r²SCAN run on Ti₂YN₃ (space group No. 139), +2% (001) biaxial strain, out-of-plane dimension fixed finished: average nearest-neighbour interatomic distance = 2.100 Å, shortest bond length from Y to its first coordination sphere = 2.302 Å, maximum distance from Y to its first-shell neighbors = 2.356 Å
GGA-PBEsol run on Hf₃Si₃N₈ (space group No. 146), +4.5% (0001) biaxial strain, out-of-plane dimension fixed finished: strain energy = 44.75 meV/atom, direction-averaged in-plane stress σ_ip (positive for tension) = 12.60 GPa
GGA-PBEsol run on FeCuBr₂I₂ (space group No. 1) finished: ΔH_f = -0.45 eV per atom
MGGAC run on TaMnIr6 (space group P4/mmm), spins up-up-down finished: max. atomic spin moment m_s = 3.712 μ_B